{"formula": "bare Rh(111) slab", "case": "surface Rh atom (bonded to 9 Rh, and to O of the adsorbate; level with the adsorbate-free surface's top heavy atom; one of 2 alike) beside intact adsorbed CF3COOH, coverage = 1.01/nm2", "xc": "RPBE ΔSCF on r2SCAN+rVV10 geometries", "remark": "its lab check passed, but had no case like this", "Rh 3d5/2 binding energy (referenced to the Fermi level, calibrated to one measured line) [eV]": 306.98, "Rh 3d5/2 BE shift from the substrate signal [eV]": -0.24}